migration of Sn along a Σ3 [11̄0](111) symmetric tilt grain boundary in fcc-Rh by r²SCAN (remark: this method missed its lab check) -> vacancy-mediated migration barrier of substitutional Sn on Rh sites along [11̄0], as an Sn–vacancy pair 1.77 eV, vacancy-mediated migration barrier of substitutional Sn on Rh sites along [112̄], as an Sn–vacancy pair 1.77 eV